DFT results

With PET-OMAD-S (machine-learned potential), we obtain for GeCSi$_{10}$ in Cm an energy of formation of 0.12 eV/atom. Calculations on In2AlAsSb2 in F222 with PBEsol yield a density of states within about 0.4 eV of the Fermi level of 0.384 states/eV per atom. With r2SCAN, we obtain for Ta$_{3}$NbO$_{10}$ in Cm an energy of formation of -3.02 eV/atom. Calculations on a (101)-oriented surface of Nd$_{2}$O$_{2}$Te in I4/mmm (3.8 Å thick film) with SevenNet-l3i5 (machine-learned potential) yield a surface energy of 0.65 J/m2. Calculations on a neutral O vacancy (3-fold site) in PbGeO4 in Cmmm (24-atom cell) with PBE yield a largest shift of a host atom of 0.266 Å. Calculations on a (11$\bar{2}$0)-oriented surface of Ga$_{2}$NP in R3m (7.1 Å thick film) with PBE yield an electron affinity of 4.36 eV. Calculations on In$_{2}$Al$_{2}$S$_{5}$O in C2 with MACE-MPA-0 (machine-learned potential) yield an energy of formation of -0.92 eV/atom. Calculations on As at the S position (AsS) (site 3 of 3) in Hf$_{2}$S$_{3}$Se in P3m1 (substitution level 1/12) with r2SCAN (remark: doubtful) yield a net spin moment of the cell of 0.222 μB and a largest spin moment on one atom of 0.050 μB. Calculations on a neutral Ga interstitial (Ga$_\text{i}$) in ScInGaN$_{3}$ in P3m1 (24-atom simulation cell, with respect to the elemental phases) with LDA (remark: doubtful: it includes the strain energy of another functional's geometry) yield a defect formation energy of 4.20 eV. With PBE, we obtain for FeCo$_{2}$Si in Fm$\bar{3}$m (remark: doubtful) a density of states within about 0.2 eV of the Fermi level of 0.827 states/eV per atom and a spin polarisation near the Fermi level of -55.94 %. Calculations on Si at the Zr position (SiZr) in HfZrO$_{4}$ in P$\bar{4}$m2 (substitution level 1/4) with PBE yield a substitution energy of 2.80 eV. With PBE+D3(BJ), we obtain for a (11$\bar{2}$0)-oriented surface of AuInTe$_{2}$ in P3m1 (9.1 Å thick film) an ionization energy of 5.05 eV. Calculations on ZnCuF$_{4}$ in I4/mcm with PBE yield a volume of 11.2 Å³/atom. Calculations on the (11-20) surface of CoCu in P-6m2 (6.1 Å film) with LDA yield a calculated band gap of 0.00 eV. With PBE0, we obtain for CdTa$_{2}$O$_{6}$ in C2/m a calculated band gap of 6.08 eV. With HSE06, we obtain for a (11$\bar{2}$0)-oriented surface of GaAlSb$_{2}$ in R3m (4.4 Å thick film) an electron affinity of 3.58 eV. With PBEsol, we obtain for a (11$\bar{2}$0)-oriented surface of theta-TaN in P$\bar{6}$m2 (10.2 Å thick film) a mean distance to the nearest neighbour of 2.155 Å, a distance between the film's outermost nuclei of 8.600 Å and a shortest distance between two atoms of 2.051 Å. Calculations on a (100)-oriented surface of CoFe in Cmmm (8.3 Å thick film) with LDA (VWN) yield a calculated band gap of 0.00 eV. In experiments on bulk CoFe (phase not stated), the band gap is 0 eV (metallic, no gap). Calculations on the (11-20) surface of MoP in P-6m2 (9.6 Å film) with PBEsol yield a mean distance to the nearest neighbour of 2.406 Å, a distance between the film's outermost nuclei of 8.290 Å and a shortest distance between two atoms of 2.358 Å. With PBE, we obtain for In$_{6}$As$_{5}$P in Cm an energy of formation of -0.24 eV/atom. With PBEsol, we obtain for a (001)-oriented surface of rock-salt AgCl in Fm$\bar{3}$m (14.0 Å thick film) an ionization energy of 5.26 eV. Experiment gives AgCl (Fm-3m) an ionisation energy of 7.55 eV (UPS). Calculations on a neutral Ta vacancy (Vac$_\text{Ta}$) in VTaSe$_{4}$ in P$\bar{6}$m2 (24-atom simulation cell, with respect to the elemental phases) with LDA (remark: doubtful: it includes the strain energy of another functional's geometry) yield a defect formation energy of 4.10 eV. With r2SCAN, we obtain for SnGe2SeTe2 in P3m1 a mean electron mass of 0.23 m_e. With revPBE, we obtain for the (0001) surface of Cu2ZrP2 in P-3m1 (12.2 Å film) (remark: doubtful: it includes the strain energy of another functional's geometry) a surface energy of 0.55 J/m2.